* BC3Co2La2 (#1): DFT-HSE06 (remark: doubtful: it includes the strain energy of another functional's geometry) energy of mixing from LaCoC2 and LaCoB2 in the Cc structure 15.51 meV/atom